monoclinic Gd4N2SSe2 in C2/m by r2SCAN -> largest spin magnetic moment in an atom-centered sphere 6.85 μB
C10H6Cu3N16O4 in P21/c by r2SCAN+rVV10 -> largest spin magnetic moment in an atom-centered sphere 0.59 μB, energy of the most stable non-altermagnetic spin configuration with respect to the most stable altermagnetic one -4.7 meV per magnetic atom
monoclinic N3WYb in C2/c by r2SCAN -> largest spin magnetic moment in an atom-centered sphere 0.87 μB
cubic SnTi6Zn in Pm-3 by r2SCAN -> largest spin magnetic moment in an atom-centered sphere 0.55 μB
triclinic LaO20Ti11 in P-1 by r2SCAN+U -> largest spin magnetic moment in an atom-centered sphere 0.64 μB
rhombohedral GdInPo2 in R-3m by r2SCAN+rVV10 -> largest spin magnetic moment in an atom-centered sphere 7.07 μB
cubic Ba2CrO6Ta in Fm-3m by r2SCAN+U -> largest spin magnetic moment in an atom-centered sphere 2.44 μB
RbRu2(P2O7)2 in P-1 by r2SCAN -> largest spin magnetic moment in an atom-centered sphere 1.03 μB
monoclinic Fe2O4Sr in P21/m by r2SCAN+U -> largest spin magnetic moment in an atom-centered sphere 3.96 μB
tetragonal Ag2LaO2PuSe2 in P4mm by r2SCAN -> largest spin magnetic moment in an atom-centered sphere 4.37 μB
cubic Fr2I6Pu in Fm-3m by r2SCAN+U -> largest spin magnetic moment in an atom-centered sphere 4.35 μB
hexagonal AsRhV in P-62m by r2SCAN -> largest spin magnetic moment in an atom-centered sphere 2.00 μB
trigonal Cl6KRbTc in P-31c by r2SCAN+rVV10 -> largest spin magnetic moment in an atom-centered sphere 2.07 μB
α-MnC2O4·2H2O by r2SCAN+U+rVV10 -> largest spin magnetic moment in an atom-centered sphere 4.28 μB
tetragonal CaLa in P4/nmm by r2SCAN -> largest spin magnetic moment in an atom-centered sphere 0.06 μB
orthorhombic AsCo5Ga2 in Pbam by r2SCAN -> largest spin magnetic moment in an atom-centered sphere 1.42 μB, energy of the most stable non-altermagnetic spin configuration with respect to the most stable altermagnetic one -106 meV per magnetic atom
monoclinic PuSe4Tl2U in P2/m by r2SCAN+rVV10 -> largest spin magnetic moment in an atom-centered sphere 4.91 μB
hexagonal CCr2Zn in P63/mmc by r2SCAN -> largest spin magnetic moment in an atom-centered sphere 1.45 μB, energy of the most stable non-altermagnetic spin configuration with respect to the most stable altermagnetic one -41 meV per magnetic atom
Sr2NbMoO6 in C2/m by r2SCAN+U -> largest spin magnetic moment in an atom-centered sphere 1.63 μB
Ruddlesden-Popper Mn2O7Sr3 by r2SCAN+U -> largest spin magnetic moment in an atom-centered sphere 2.54 μB
monoclinic CrHf2Si2 in C2/m by r2SCAN -> largest spin magnetic moment in an atom-centered sphere 2.34 μB
monoclinic Fe2K2O5Rb4 in C2/m by r2SCAN+U -> largest spin magnetic moment in an atom-centered sphere 3.21 μB
orthorhombic CoCrMnO4 in Imma by r2SCAN+U -> largest spin magnetic moment in an atom-centered sphere 3.96 μB, energy of the most stable non-altermagnetic spin configuration with respect to the most stable altermagnetic one -4.3 meV per magnetic atom
tetragonal Al4EuRhSi2 in P4/mmm by r2SCAN -> largest spin magnetic moment in an atom-centered sphere 6.78 μB
tetragonal FeRh9W2 in P4/mmm by r2SCAN -> largest spin magnetic moment in an atom-centered sphere 3.51 μB
hexagonal CsCmO2 in P63/mmc by r2SCAN -> largest spin magnetic moment in an atom-centered sphere 6.43 μB, energy of the most stable non-altermagnetic spin configuration with respect to the most stable altermagnetic one -21 meV per magnetic atom
monoclinic Co3NiO8Pb in C2/m by r2SCAN+U -> largest spin magnetic moment in an atom-centered sphere 1.62 μB
Ni3Sn-type cerium trialuminide by r2SCAN -> largest spin magnetic moment in an atom-centered sphere 0.87 μB [experiment: ordered moment = 0.3 μB (for Ce)]
orthorhombic CoMg14NiO16 in Pmmm by r2SCAN+U -> largest spin magnetic moment in an atom-centered sphere 2.57 μB
tetragonal CrGa2MnRu4 in P4/mmm by r2SCAN -> largest spin magnetic moment in an atom-centered sphere 2.95 μB
monoclinic Se6Sr2Tl3U in C2/m by r2SCAN+rVV10 -> largest spin magnetic moment in an atom-centered sphere 1.38 μB
monoclinic K3MoCl6 (potassium hexachloromolybdate(III)) in P21/c by r2SCAN+U+rVV10 -> largest spin magnetic moment in an atom-centered sphere 2.17 μB, avg. spin splitting (VBM − 1 eV to VBM) 0.011 eV, splitting between spin-up and spin-down bands averaged over the bottom 1 eV of empty states 0.009 eV, energy of the most stable non-altermagnetic spin configuration with respect to the most stable altermagnetic one 0.3 meV per magnetic atom